When missing O atom near the interface of amorphous HfO2 with amorphous In3GaZn2O8 (1.7 Å from interface 1 in a-In3GaZn2O8, coordinated by 1 Ga, 2 In and 1 Zn) is calculated with TASK (remark: one site in one model; a metastable level in HSE06; the glass itself may hold the carrier; the same calculation in HSE06 missed its lab check), the transition level above valence band of amorphous In3GaZn2O8 (+1/0) is 0.60 eV.

We ran transition-state theory on r2SCAN+rVV10 on the reaction C6H6N* + H2O → aniline + OH* at a full inhibitor layer of aniline (bound by aniline → C6H6N* + ½ H2; 4.5 per nm²) on bare TiN(100) (1.78 nm² cell, gas at 10 Pa) (remark: this method missed its lab check on layers' densities and losses) and found that its log10 of the net rate per site in s⁻¹, ignoring competing reactions (150 °C) is -0.7, its log10 of the net rate per site in s⁻¹, ignoring competing reactions (250 °C) is 2.9, its log10 of the net rate per site in s⁻¹, ignoring competing reactions (350 °C) is 4.2 and its log10 of the net rate per site in s⁻¹, ignoring competing reactions (450 °C) is 4.4.

We ran LAK + Boltzmann transport with a constant mean free path on YIrSi3 [I4mm] (r2SCAN structure) (remark: the same calculation in r2SCAN missed its lab check) and found that its apparent carrier density from the size of the mean Hall coefficient at 295 K is 5.53 ×10²² cm⁻³ and its Hall mobility at 295 K per nm of mean free path is 0.560 cm²/(V s).

When an O atom (bonded to 1 Ga and 2 Zn; 2.88 Å from the defect) at interstitial H (charge +1; as a hydroxyl; nearest metals Ga at 2.4 Å, Zn at 2.5 Å, Zn at 2.5 Å, Zn at 2.6 Å and Zn at 2.8 Å) in amorphous GaZnO_x (Ga/Zn = 1/2) is calculated with HSE06 on r2SCAN geometries (remark: such values missed their lab check; a learned potential made the glass; includes a lasting rearrangement of the glass), the quadrupole coupling C_Q of ¹⁷O is 4.85 MHz.

When an O atom (bonded to 2 In, 1 Ga and 1 Zn; 2.87 Å from the defect) at interstitial H (charge -1; as H on metal; nearest metals Ga at 1.5 Å, Ga at 2.5 Å, Ga at 2.6 Å, Zn at 3.2 Å and Ga at 3.4 Å) in a-InGaZnO4 at a low density of 5.53 g/cm³ is calculated with DFT-r2SCAN (remark: such values missed their lab check; a learned potential made the glass; usually not the lowest form at this charge; includes a lasting rearrangement of the glass), the quadrupole coupling C_Q of ¹⁷O is -2.14 MHz and the field-gradient asymmetry η is 0.29.

We ran DD-PBE0 on a peroxo defect of charge +2 arising from hole self-trapping in noncrystalline Ga-Zn oxide (Ga:Zn molar ratio 2:1) (within a few Å of an O site at EV, initially d(O–Ga) = 1.85 Å and d(O–Zn) = 1.91, 1.94 Å) (remark: a learned potential made the glass; not checked against measurements, and a related check on crystals missed; a single hole may be bound too weakly; one site in one model) and found that its effective correlation energy U is -1.05 eV.

We ran DFT-r2SCAN on the (113) twin GB in NiSi (MnP prototype) and found that its shortest Ni-Ni distance is 2.47 Å, its shortest Ni-Si distance is 2.24 Å and its shortest Si-Si distance is 2.52 Å.

When orthorhombic ScPt2Si [Cmcm, no. 63] (crystal structure from r2SCAN, cell edges a, c, b in order of increasing length) is calculated with HSE06 + Boltzmann transport with a constant mean free path (remark: not checked against measurements), the transverse orbital magnetoresistance Δρ/ρ (averaged over three axes, with field times mean free path at 100 T nm) is 0.69 %, the transverse orbital magnetoresistance Δρ/ρ (averaged over three axes, with field times mean free path at 1000 T nm) is 25 %, the longitudinal orbital magnetoresistance Δρ/ρ (averaged over three axes, with field times mean free path at 100 T nm) is 0.25 % and the longitudinal orbital magnetoresistance Δρ/ρ (averaged over three axes, with field times mean free path at 1000 T nm) is 6.6 %.

We ran r2SCAN+SOC + Boltzmann transport with a constant mean free path on La2Rh2Cd [P4/mbm] (r2SCAN structure) (remark: not checked against measurements) and found that its transverse orbital magnetoresistance Δρ/ρ (averaged over three axes, with field times mean free path at 100 T nm) is 2.5 %, its transverse orbital magnetoresistance Δρ/ρ (averaged over three axes, with field times mean free path at 1000 T nm) is 63 %, its longitudinal orbital magnetoresistance Δρ/ρ (averaged over three axes, with field times mean free path at 100 T nm) is 0.79 % and its longitudinal orbital magnetoresistance Δρ/ρ (averaged over three axes, with field times mean free path at 1000 T nm) is 18 %.

We ran DD-PBE0 on HSE06 geometries on Ge(N) in wurtzite gallium nitride (charge +2, spin 3/2, about C3v symmetry, nucleus: N with 4 Ga at 1.90 to 1.96 Å, 3.32 Å from the atom with the most spin, mean of 3 alike) and found that its isotropic ¹⁴N hyperfine coupling a is 2.95 MHz, its axial ¹⁴N hyperfine coupling b (A∥ = a + 2b) is 1.43 MHz, its quadrupole coupling eQVzz/h of ¹⁴N is 0.46 MHz and its net spin on the atom (in its Voronoi cell) is 0.076 electrons.

We ran r2SCAN+rVV10 on the reaction O-H* + HfCp(NMe2)3 → O-Hf(C5H5)(NMe2)2* + HNMe2 (HfCp(NMe2)3 = (cyclopentadienyl)tris(dimethylamido)hafnium) at a full inhibitor layer of butylamine (bound by BuNH2 + OH* → C4H10N* + H2O; 4.2 per nm²), less one molecule per cell, on amorphous HfO2 with 6.7 OH per nm² (1.19 nm² cell) (remark: not checked against measurements; a surface atom is drawn up, over an unknown barrier; one patch of a glass that a learned potential made; the top may be a constrained point on the way into the layer) and found that its transition-state energy (relative to the separated reactants) is 0.64 eV and its shift of the transition-state energy by the inhibitor (inhibited less uninhibited surface, each at its best site) is 2.37 eV.

When an O2 molecule at an interstitial site in amorphous InGaZnO with an In:Ga:Zn ratio of 10:1:1 (next to a void, where at charge 0 it settles as molecular O2 in the triplet state, one O lacking metal bonds and the other forming a 2.43 Å bond to In) is calculated with DD-PBE0 (remark: a learned potential made the glass; not checked against measurements, and a related check on crystals missed; one site in one model), the transition level below conduction band (0/-2) is 0.66 eV, the transition level below conduction band (0/-1) is 0.83 eV and the transition level below conduction band (-1/-2) is 0.50 eV.

When gaseous SnH3(NiPr2) (name: (diisopropylamido)trihydridotin) is calculated with ωB97M-V without VV10//ωB97X-D3(BJ), the dipole moment is 0.75 D.

We ran PBE0-D3(BJ)/SMD//B3LYP-D4 with no outer waters on the aqueous conversion of [Ti(C2O4)(OH)3(H2O)]⁻ (distorted octahedral, singlet, ligand bound by 2 carboxyl O) to [TiO(C2O4)(OH)(H2O)]⁻ (square pyramidal, singlet, ligand bound by 2 carboxyl O) (balanced by liquid water; ligand, in any protonation state: oxalate) (remark: not checked against measurements) and found that its standard Gibbs energy change at 25 °C is 9.3 kJ/mol.

When the reaction SiH4 → SiH3* + H* (opening one of the surface's Si-Ge bonds) on dimerized (100) face of Si0.5Ge0.5 (2×1 reconstruction, every dimer atom singly H-terminated) (1.22 nm² slab cell, gas phase at 10 Pa) is calculated with transition-state theory on rev-vdW-DF2//r2SCAN+rVV10 (remark: this method missed its lab check on sticking probabilities; one random arrangement of the alloy; with estimated vibrations), the log10 of the rate constant of the reaction from the adsorbed state in s⁻¹ (250 °C) is -6.1.

We ran r2SCAN+rVV10 on the reaction GaH(g) + H* → GaH2* (insertion in a surface bond) at a surface In atom on H-covered InN(0001) (H on three top atoms in four, 1.30 nm² cell) (remark: not checked against measurements) and found that its activation barrier (from the adsorbed state) is 0.97 eV, its transition-state energy (relative to the separated reactants) is -1.67 eV, its reverse barrier is 0.03 eV and its overall barrier (largest rise from any state to a later one) is 0.97 eV.

When the bound H–vacancy pair, with the vacancy on the N site, in cubic zirconium nitride [Fm-3m, no. 225] (N vacancy creation plus H insertion beside 6 Zr, chemical potentials set by H2 gas and pure nitrogen) is calculated with PBEsol on rescaled r2SCAN geometries (remark: not checked against measurements), the solution energy (without zero-point energy) is 2.70 eV and the solution energy (with zero-point energy from r2SCAN) is 2.72 eV.

We ran scalar-relativistic MP2 on the isolated neutral Mn–Pt diatomic system (lowest state found, head-on (180° c.m. scattering), c.m. energies) (remark: not checked against measurements; lacks spin-orbit coupling, which matters here) and found that its distance of closest approach (at 10 eV) is 1.526 Å and its distance of closest approach (at 100 eV) is 1.077 Å.

We ran ωB97M-V//r2SCAN+rVV10 on the reaction Mo(cht)(CO)3 → Mo(cht)(CO)2* + CO (Mo(cht)(CO)3 = tricarbonyl(cycloheptatriene)molybdenum) at a full inhibitor layer of acetylacetone (enol) (bound by Hacac + OH* → C5H7O2* + H2O; 3.6 per nm²) on amorphous Al2O3 with 7.2×10¹⁴ OH/cm² (slab cell with a surface area of 1.11 nm²) (remark: not checked against measurements; a surface atom is drawn up, over an unknown barrier; one patch of a glass that a learned potential made; the slab has a lower form) and found that its reaction energy (from the separated reactants to the adsorbed products) is 1.10 eV and its reaction energy (from the separated reactants to the separated products) is 1.46 eV.

We ran DFT-r2SCAN on cubic aluminum [Fm-3m, no. 225] (uniaxial tension along [100] superimposed on a constant hydrostatic pressure of 8 GPa, other stress components relaxed, stress and strain relative to the hydrostatic state) and found that its volume change (at 15% tensile strain) is 7.7 %.

When Ge(C) in cubic tantalum carbide [Fm-3m, no. 225] (chemical-potential range limited by precipitation of the pure elements or by vacancies forming spontaneously, without other compounds as competing phases) is calculated with DFT-r2SCAN (remark: not checked against measurements), the solution energy (Ta-rich, Ge from bulk Ge) is 3.97 eV and the solution energy (C-rich, Ge from bulk Ge) is 4.60 eV.

When the isolated neutral Al–Se diatomic system (lowest electronic state found, positive when Se carries the partial positive charge) is calculated with scalar-relativistic r2SCAN (remark: the basis may hold a barely bound electron too tightly), the dipole moment (0.6 Å apart) is 2.28 D.

When the isolated neutral Ga–I diatomic system (lowest state identified, spin-unrestricted SCF) is calculated with scalar-relativistic PBE0 (remark: unlike r2SCAN's), the net number of unpaired spins (0.6 Å apart) is 2.

We ran ωB97X-D3(BJ) on the gas-phase addition MoOCl3 + CH3OH → Mo(CH3O)(OH)Cl3 and found that its Hirshfeld charge on the Mo in the product is 0.79 e.